1. Si(111), with one H on each top Si atom, etch step (*Si)SiBr3 + H2O(g) → *SiH + SiBr3(OH)(g) (H2O breaking the last Si-Si back bond), 1.15 nm² cell: r²SCAN+rVV10 (remark: not checked against measurements) initial-state adsorption energy E_ad (negative for binding) -0.22 eV, ΣE(isolated products) − ΣE(isolated reactants) -0.59 eV, energy of the adsorbed products relative to the separated reactants -0.91 eV, desorption energy of the gas-phase product 0.32 eV
2. non-crystalline SiO2 with 4.1 surface OH per nm², reaction O-Si(OEt)3* + H2O → O-Si(OH)(OEt)2* + EtOH (co-reactant's ligand exchange; following O-H* + Si(OEt)4 → O-Si(OEt)3* + EtOH; the grafted Si is bonded to one O of the surface), 1.45 nm² cell: r²SCAN+rVV10 (remark: not checked against measurements; one patch of a glass that a learned potential made) pre-reaction adsorption energy, negative when bound -0.53 eV, energy change on going from the separated reactants to the separated products 0.27 eV, reaction energy ΔE, separated reactants → separated products, at the most favorable site found 0.05 eV, reaction energy ΔE, separated reactants → adsorbed products (before desorption) -0.06 eV, desorption energy of the gaseous product 0.32 eV